Compound  System  Theory  Remark  Hirshfeld charge on the Cu in the product [e]
gas-phase reaction Cu(acac) + SiH4 → CuH(SiH3)(acac)  acac: acetylacetonate  ωB97X-D3(BJ)  a species has a lower, rearranged form; a species is a high-lying triplet, not what would really form  0.48